Simulation summary

Compound, Space group, Functional, Volume [Å³ per atom]
D023-ZrGa3, I4/mmm, DFT (r2SCAN), 17.0
Ac4 La1 S5, I4/m, r2SCAN+rVV10, 27.5